Simulation summary

HSE06 run on CuBaO2 (P3_121), neutral O-site vacancy (V_O), 36-atom cell, from the pure elements (remark: doubtful: it includes the strain energy of another functional's geometry) finished: formation enthalpy = 0.90 eV
HSE06 run on Ni2Ti4P3 (Amm2), (010) slab, 16.1 Å film finished: density of electronic states g(E) within roughly 0.2 eV on either side of the Fermi level = 0.418 states/eV per atom
r2SCAN run on NiSi2 (Fm-3m), (311) slab, 19.5 Å film finished: theoretical VBM–CBM gap = 0.00 eV
N12-SX run on SnPbS2, thin (10-10)-oriented layer, about 8 Å thick ({211} on the underlying cubic axes) finished: conduction band minimum below the vacuum level = 3.60 eV
r2SCAN+SOC run on bct Sn (I4/mmm), (101) slab, 10.3 Å film (remark: doubtful) finished: density of electronic states g(E) within roughly 0.2 eV on either side of the Fermi level = 0.475 states/eV per atom
MACE-MPA-0 (machine-learned potential) run on TiNbCo4Al2 (P4/mmm) finished: volume per atom = 12.7 Å^3/atom
PBEsol run on MoNb3Ta (P-1), vanadium substituting for Ta, 1 in 6 finished: density of electronic states g(E) within roughly 0.4 eV on either side of the Fermi level = 1.109 states/eV per atom
r2SCAN+SOC run on PdRhBa6 (C2/m), neutral Ba-site vacancy (V_Ba) (site 1 of 2), 32-atom cell, from the pure elements (remark: doubtful: it includes the strain energy of another functional's geometry) finished: formation enthalpy = 1.78 eV
r2SCAN run on TiCo2Pt (P4/mmm), neutral Ti vacancy, 32-atom cell finished: average outward displacement of the defect's nearest neighbors = -0.065 Å, max. displacement of host atoms = 0.079 Å
PBEsol run on YAgSSe (P21), (001) surface, 13.0 Å film finished: theoretical Eg^dir = 1.509 eV
r2SCAN+SOC run on In5IrZr (P4/mmm), Hf substituting for Zr (Hf_Zr), 1 in 4 finished: density of electronic states g(E) within roughly 0.4 eV on either side of the Fermi level = 0.405 states/eV per atom
GFN1-xTB (tight binding) run on Zr2S3 (R-3), Sc substituting for Zr (Sc_Zr) (site 2 of 3), 1 in 16 finished: density of electronic states g(E) within roughly 0.4 eV on either side of the Fermi level = 2.736 states/eV per atom
PBEsol run on NiLa2S (Cmcm), (001) slab, 4.1 Å film finished: work function Φ = 2.61 eV
PET-OMat-S+D3(BJ) (machine-learned potential) run on TiHf3S2Se6 (C2/m), neutral Hf-site vacancy (V_Hf) (next to 4 S and 2 Se), 36-atom cell, from the pure elements finished: formation enthalpy = 7.40 eV
PBEsol run on Pd18W2MgLi3 (I4mm) finished: ΔHf = -0.24 eV per atom
HSE06 run on infinite-layer CuCaO2, Ta substituting for Cu (Ta_Cu), 1 in 8 finished: density of electronic states g(E) within roughly 0.4 eV on either side of the Fermi level = 0.143 states/eV per atom
r2SCAN run on Ru6Nb5Ta (Immm) finished: a = 4.333 Å, cell parameter along the b axis = 6.905 Å, c-axis lattice parameter = 12.65 Å, density = 10.98 g/cm³, mean nearest-neighbour distance = 2.657 Å, minimum atomic pair distance r_min = 2.622 Å
r2SCAN run on Al3PtHf3Ge2 (P-62m), (10-10) slab, 5.9 Å film finished: work function Φ = 3.59 eV
HSE06 run on Al5Ni4Co (C2/m), (110) slab, 7.6 Å film (remark: doubtful: it includes the strain energy of another functional's geometry) finished: specific surface energy = 2.03 J/m^2
r2SCAN run on TiSi2 (P3_212), Zr substituting for Ti (Zr_Ti), 1 in 9 finished: a = 4.746 Å, c-axis lattice parameter = 6.600 Å, doped-site bond distance d_avg, averaged over the 10 nearest neighbours = 2.743 Å, volume change per atom = 2.238 %
WC run on Cu5Zr (P6/mmm) finished: density of electronic states g(E) within roughly 0.4 eV on either side of the Fermi level = 0.700 states/eV per atom
PBEsol run on Ir4Pt4CuNi5 (P-1) finished: magnetic moment = 0.03 Bohr magnetons per atom
SOGGA run on ScMg4Se5 (I4/mmm) (remark: doubtful: it includes the strain energy of another functional's geometry) finished: ΔHf = -1.27 eV per atom
HSE03 run on CoCu5Sn6 (R-3), (11-20) surface, 3.5 Å film (remark: doubtful: it includes the strain energy of another functional's geometry) finished: specific surface energy = 0.76 J/m^2